Calculated properties

At the rev-vdW-DF2 level, SiClCH3* decomposition to CH3* and SiCl* over the Si-terminated (210) facet of HfSi (lattice parameters ordered b < c < a) shows a C-Si bond length in the transition state (breaking bond) of 3.10 angstrom, a magnitude of the imaginary vibrational wavenumber at the saddle point, slab kept rigid of 88 cm-1, a net atomic Bader charges summed over the adsorbate in the transition state of -0.95 e and a ZPE(TS) − ZPE(reactant state) of -0.09 eV. According to harmonic transition-state theory on optB88-vdW//rev-vdW-DF2, the reaction MoO2(acac)2* → MoO2(acac)* + acac* on Mo(110) precovered with 4.6 NH per nm² (1.75 nm² cell, acac: acetylacetonate) (remark: the same calculation in rev-vdW-DF2 missed its lab check on clean surfaces' barriers; only an estimate, as no saddle converged; may be too fast, as any rise to the separated fragments isn't counted) has a log10 k_fwd (s⁻¹) at 200 °C of -4.2, a log10 k_fwd (s⁻¹) at 300 °C of -1.0, a log10 k_fwd (s⁻¹) at 400 °C of 1.3 and a log10 of the reactive sticking coefficient at 300 °C, neglecting site blocking by the layer of 0.0. At the DD-PBE0 on HSE06 geometries level, a La–Ta defect pair (LaHf–TaHf) in HfZrO4 (space group Pc) (polar orthorhombic phase, Hf and Zr in alternate (001) planes, charge +1, spin 1/2, about C1 symmetry, nucleus: Zr with 7 O at 2.01 to 2.33 Å, 2.1 Å from the atom with the most spin) (remark: a lower, rearranged state exists; the isotropic part lacks core polarization) shows a b(⁹¹Zr) (axial hf coupling, A∥ = a + 2b) of 0.86 MHz. At the harmonic transition-state theory on rev-vdW-DF2 level, the reaction ZrI4* + AlH3* → AlH3I* + ZrI3* on Al-terminated D023-ZrAl3(110) (remark: this method missed its lab check on barriers) shows a log10(k_f/s⁻¹) at 200 °C, per site at unit coverages of 4.3, a log10(k_f/s⁻¹) at 300 °C, per site at unit coverages of 5.7, a log10(k_f/s⁻¹) at 400 °C, per site at unit coverages of 6.7 and a log10 of the reverse rate coefficient in s⁻¹ per surface site at 300 °C, for unit coverages of the reacting species of 8.8. At the DD-PBE0 on HSE06 geometries level, a N–Sc defect pair (NO–ScHf) in monoclinic HfO2 (space group P21/c) (charge -1, spin 1/2, on the O site with 4 Hf at a mean 2.20 Å, about C1 symmetry, nucleus: N with 3 Hf at 2.13 to 2.19 Å and 1 Sc at 2.53 Å, part of the defect and with the most spin) (remark: this charge is never the stable one) shows an a_iso(¹⁴N) of 15.4 MHz, an axial part b of the ¹⁴N hyperfine interaction (A∥ = a_iso + 2b) of 35.6 MHz, a ¹⁴N quadrupole coupling constant e²qQ/h of 6.22 MHz and a site spin magnetisation (Voronoi-cell integration) of 0.796 electrons. According to DLPNO-CCSD(T)/CBS//B3LYP-D4 plus ωB97M-V/SMD solvation, the reaction in which HOCl oxidizes the Si-Si bond of the silicon model cluster Si(SiH3)(OH)2-SiH3 in water (etchant conc. 1 M, single-step oxidation, 3 added explicit H₂O) (remark: this method missed its lab check; the change with temperature is unreliable; only the oxidant's O transfer was searched, and its Cl transfer may be much faster) has a log10 k (Eyring, per bond, k in s⁻¹, 80 °C, 1 M etchant) of -1.3. According to harmonic transition-state theory on optB88-vdW//rev-vdW-DF2, Al(N(CH3)2)2Cl(ad) → Al(N(CH3)2)2(ad) + Cl(ad) on Ni2Al3(10-11) (Al-terminated) (remark: the same calculation in rev-vdW-DF2 missed its lab check on barriers) has a log10 k_fwd (s⁻¹) at 200 °C of 3.8, a log10 k_fwd (s⁻¹) at 300 °C of 5.7, a log10 k_fwd (s⁻¹) at 400 °C of 7.0, a log10 of the reverse rate coefficient in s⁻¹ per surface site at 300 °C, for unit coverages of the reacting species of 9.0 and a log10 of the reaction probability per gas-surface collision at 300 °C of 0.0. At the transition-state theory with Eckart tunneling on ωB97M-V//ωB97X-D3(BJ) level, the gas-phase abstraction Nb((CH3)3CN)(N(CH3)2)3 + OH → Nb(CH3C(CH2)(CH3)N)(N(CH3)2)3 + H2O (remark: not checked against measurements; overstated, as the saddle lies below the reactants; the pair may be trapped as a complex) shows a log10(k_∞/k_coll) at 100 °C of -3.1, a log10(k_∞/k_coll) at 200 °C of -3.3, a log10(k_∞/k_coll) at 300 °C of -3.4 and a log10(k_∞/k_coll) at 400 °C of -3.5. At the one-shot HSE06 on r2SCAN+rVV10 orbitals and geometries level, a free-standing rutile (P42/mnm) TiO2(110) slab with 6 cation layers (2×1, bare, 1 Ce for Ti per cell (38 Å²), dopants in the cation layer just beneath the outermost one) (remark: not checked against measurements) shows a solution energy (taking up fluorite CeO2 and giving off rutile TiO2) of 1.826 eV per Ce. According to ωB97M-V//ωB97X-D3(BJ), gaseous Zr(O)H (name: hydridooxozirconium) has an electron affinity E(optimized neutral) − E(optimized anion) of 1.18 eV. According to r2SCAN, an In atom (bonded to 5 O; 2.85 Å from the defect) at interstitial H (charge +1; as a hydroxyl; nearest metals Zn at 2.5 Å, In at 2.6 Å, In at 2.6 Å, Zn at 2.7 Å and In at 2.8 Å) in amorphous In-Zn oxide (In:Zn = 2:1) (remark: not checked against measurements; a learned potential made the glass; without the cell's charged background, about 0.2 eV higher per unit of positive charge; with the core hole its sign may differ) has an initial-state In 1s binding energy relative to the average for indium in the defect-free film of 0.14 eV and an initial-state In 1s core-level shift (CLS) from the same atom's binding energy in the pristine structure of 0.12 eV. At the RPBE on r2SCAN geometries level, dissolved Ru in ScAl (space group Pm-3m) (chemical potentials bounded by the elemental phases or spontaneous vacancy formation, competing compounds not considered) (remark: the same calculation in r2SCAN missed its lab check; this route is in doubt) shows a Q (V_Al mechanism, equilibrium, Sc-rich, from the most stable site) of 2.80 eV and an activation energy for Al-vacancy-mediated diffusion at equilibrium under Al-rich conditions, referenced to the most stable site of 3.66 eV. According to LAK on r2SCAN geometries, an O atom (bonded to 1 Ga and 3 Zn; 2.84 Å from the defect) at an O vacancy (charge 0; the missing O was bonded to 2 Ga and 2 Zn; nearest metals Zn at 1.5 Å, Ga at 1.5 Å, Zn at 2.3 Å, Ga at 2.3 Å and Ga at 3.5 Å) in amorphous In-Ga-Zn oxide (In:Ga:Zn = 1:3:2) (remark: such values missed their lab check; a learned potential made the glass) has a ¹⁷O quadrupolar coupling constant C_Q of 2.57 MHz. At the LAK on r2SCAN geometries level, an O atom (bonded to 4 In; 3.75 Å from the defect) at interstitial H (charge -1; as a hydroxyl; nearest metals In at 2.5 Å, In at 2.7 Å, In at 2.8 Å, In at 3.2 Å and In at 3.3 Å) in a-InGaZnO (In:Ga:Zn = 4:1:1) (remark: such values missed their lab check; a learned potential made the glass; metals trap two of the electrons, and in HSE06 such forms are almost never as stable as charge +1; includes a lasting rearrangement of the glass) shows a ¹⁷O quadrupolar coupling constant C_Q of 1.24 MHz. According to r2SCAN, an ordered alloy with Rh on 1 of 16 Cu sites in Cu (space group Fm-3m) (neutral Cu15Rh cell of space group Im-3m, uniaxial tension along [110], other stress components relaxed) has a true stress at 1% elongation of 1.52 GPa, a true stress at 2.5% elongation of 3.32 GPa, a true stress at 5% elongation of 5.17 GPa, a true stress at 6.2% elongation of 5.59 GPa, a true stress at 7.5% elongation of 5.73 GPa and a true stress at 8.8% elongation of 5.52 GPa. According to HSE06, Au at an interstitial site (Au_i) in stibnite Sb2S3 (space group Pnma) (remark: a lower state may be missing; spin-orbit coupling matters here, and is left out; less sure for a partly filled d or f shell; this method missed its lab check) has an ε(+/-) − E_v of 1.28 eV and an E_c − ε(+/-) of 0.56 eV. According to r2SCAN ΔSCF on r2SCAN+rVV10 geometries, a C atom (bonded to 3 H and C; one of 3 alike) of intact adsorbed GaEt3 on silicon (100) surface (2×1) whose dimers each carry one hydrogen atom and one NH2 group, with all the groups on the same side of the row (at a coverage of 0.85/nm²) (remark: not checked against measurements) has a C 1s CLS (zero at C attached to 3 H and C in gas-phase Et3Ga) of -1.85 eV, an initial-state part of the C 1s shift (relative to C bonded to 3 H and C in gaseous GaEt3) of -0.65 eV and a final-state effect on the C 1s BE shift relative to C bonded to 3 H and C in gaseous GaEt3 of -1.20 eV. According to HISS, a F–vacancy defect pair (FO–VO) in low quartz (SiO2) (net spin moment: 0 μB for charge +1, 1 μB for charge 0) (remark: such values missed their lab check) has an E_em^vert (e⁻ capture, initial q = +1) of 0.63 eV, a vertical defect-to-conduction-band transition energy, initial charge 0 of 5.40 eV, a vertical emission energy for radiative hole capture at charge state 0 of 3.57 eV and a vertical optical transition energy for hole ionization at q = +1 of 8.34 eV. At the PBEsol on rescaled RPBE geometries level, interstitial S in Co (space group P63/mmc) (ferromagnetic, most stable site, S next to 7 Co, S taken from S2 gas) (remark: not checked against measurements) shows an energy of solution ΔE_sol (ZPE not included) of 1.52 eV and a ZPE-corrected solution energy (ZPE from RPBE) of 1.57 eV. At the harmonic transition-state theory on RPBE//rev-vdW-DF2 level, the decomposition of surface-bound HCHO to surface-bound CH2 and O on Ru(0001) with 11.8 coadsorbed F atoms per nm² (1.02 nm² surface supercell) (remark: the barrier may be far too high, as the path may not begin at the reactant's lowest pose) shows a log10 k_fwd (s⁻¹) at 200 °C of -14.2, a log10 k_fwd (s⁻¹) at 300 °C of -9.7, a log10 k_fwd (s⁻¹) at 400 °C of -6.4, a log10 of the reverse rate coefficient in s⁻¹ per surface site at 300 °C, for unit coverages of the reacting species of 0.6 and a log10 of the reactive sticking coefficient at 300 °C, neglecting site blocking by the layer of -23.2. According to LAK on r2SCAN geometries, GaP:Si (F-43m, N_Si = 3.9×10²⁰ cm⁻³, 1.56% of Ga sites) (neutral dopants on a regular lattice, r2SCAN cell of the dopant-free crystal, SOC off) (remark: the same calculation in HSE06 missed its lab check; the sampled k-points may miss some valleys) has a Fermi energy referenced to the VBM of 2.328 eV, a m*_opt (electrons) of 0.425 m₀ and a bare plasma energy of 1.12 eV. At the r2SCAN level, NiAl3 (space group Pnma) (D0_11 (Fe3C-type), axes ordered c < a < b, [010] tensile loading, lateral stresses relaxed to zero) shows a length of the most stretched Al–Al bond at 0% tensile strain of 2.824 angstrom, a length of the most stretched Al–Al bond at 1% tensile strain of 2.861 angstrom, a length of the most stretched Al–Al bond at 2.5% tensile strain of 2.921 angstrom, a length of the most stretched Al–Al bond at 5% tensile strain of 3.029 angstrom, a length of the most stretched Al–Al bond at 7.5% tensile strain of 3.171 angstrom and a length of the most stretched Al–Al bond at 10% tensile strain of 3.319 angstrom. At the RPBE on r2SCAN geometries level, dissolved Cu in Pd2Si (space group P-62m) (chemical potentials bounded by the elemental phases or spontaneous vacancy formation, competing compounds not considered) (remark: the same calculation in r2SCAN missed its lab check) shows an activation energy for Pd-vacancy-mediated diffusion at equilibrium under Pd-rich conditions, referenced to the most stable site of 3.60 eV and a Q (V_Pd mechanism, equilibrium, Si-rich, from the most stable site) of 1.23 eV. At the HSE06 level, a Be–vacancy defect pair (BeGa–VAs) in zinc-blende GaAs (space group F-43m) (total spin moment of 0 μB in the 0 charge state and 1 μB in the -1 charge state, with a metastable structure in the 0 charge state) (remark: one charge is never the lowest (negative U); one vibration describes it poorly; such barriers missed their lab check, and real ones can be far lower) shows a height of the crossing point above the initial-state minimum in the configuration coordinate diagram, electron capture at q = 0 of 0.03 eV and a Marcus activation energy for electron capture by the defect in charge state 0 of 0.02 eV. At the ωB97X-D3(BJ) level, the gas-phase protolysis BCl(NH2)2 + NH3 → B(NH2)3 + HCl shows a length of the reacting B–Cl bond in the first reactant of 1.79 angstrom, a MBO of the reacting B–Cl bond in reactant 1 of 1.17, a net charge on the B atom in reactant 1 by Hirshfeld partitioning of 0.19 e, a separation between the H and N atoms of the second reactant's reacting bond of 1.01 angstrom and a Mayer's bond order for the reacting hydrogen-nitrogen bond in the second-listed reactant of 1.00. According to optB88-vdW//rev-vdW-DF2, CH3N* dissociating to CH2N* + H* on Al/Cu-terminated η2-CuAl(001) (b < c < a) (remark: the same calculation in rev-vdW-DF2 missed its lab check) has an activation energy from the adsorbed reactant of 0.36 eV. At the PBE0-D3(BJ) on r2SCAN+rVV10 geometries level, the reaction Zr-O + HCl → Zr-Cl + H-O of one molecule with one Zr-O bond in amorphous Zr2Al2O7 (at one 2.06 Å bond picked for a low transition state, with the attacked Zr bonded to 7 O, and the leaving O to 1 Al and 2 Zr at angles of 101° and 137° to the bond) (remark: a learned potential made the glass) shows a calculated gamma-point energy gap of the simulation cell before exposure to the molecule of 5.81 eV. At the r2SCAN level, cleavage on the (110) plane of NaCl (space group Fm-3m) (cut between atomic planes 1.98 Å apart, with Na and Cl outermost on both sides) shows a cohesive stress at a rigid separation of 0.64 Å of 4.83 GPa. At the RPA@PBEsol//r2SCAN+rVV10 level, the reaction O(surface) + H2S(g) → S(surface) + H2O(g) on initially bare α-Al2O3(0001), after replacing 10.2 O per nm² by S (1.37 nm² cell) (remark: not checked against measurements; a rebuilt layer, which a real surface needn't reach) shows an average ΔE of reaction over the coverage range from zero to the present coverage of 0.87 eV. At the rev-vdW-DF2 level, the reaction Rh(acac)(cod)* + O* → Rh(cyclo[CCH2CH2CHCHCH2CH2CH])(acac)* + OH* on Rh(211) precovered with 7.9 O per nm² (1.78 nm² cell, acac: acetylacetonate, cod: 1,5-cyclooctadiene) (remark: this method missed its lab check on clean surfaces' barriers; the surface itself rearranges; the layer rearranges into a higher form than its reference, and a lower one may exist; the barrier may be too high, as the path starts above the reactants' lowest state) shows an activation energy E_a (reference: reactants adsorbed separately) of 2.07 eV. At the ωB97M-V//r2SCAN+rVV10 level, the reaction O-H* + SiH3(NiPr2) → O-SiH3* + HNiPr2 (first ligand exchange) on hydroxylated bixbyite Y2O3(111) surface with a bridging OH density of 3.1 nm⁻² (surface cell area 1.94 nm²) (remark: r2SCAN+rVV10 missed its lab check on barriers; a higher saddle may lie on the way) shows a surface reaction barrier from the adsorbed reactant, E_act of 1.10 eV, an apparent activation energy (TS relative to the separated reactants) of -0.26 eV and a reverse activation energy from the adsorbed products of 0.67 eV. At the PBEsol (partly with r2SCAN force constants) + T-matrix and Boltzmann transport level, Ta at an interstitial site (Ta_i) in 4H-SiC (space group P63mc) (4H, q = +3, without phonon-carrier scattering, n_def = 1×10²⁰ cm⁻³) (remark: the same calculation in r2SCAN missed its lab check on dopants that give free carriers; the defect's scattering is probably a little low; from a small supercell, whose images affect the defect strongly) shows a κ_lat perpendicular to c at 300 K of 96.3 W/(m·K) and a phonon thermal conductivity parallel to the c-axis at T = 300 K of 86.0 W/(m·K).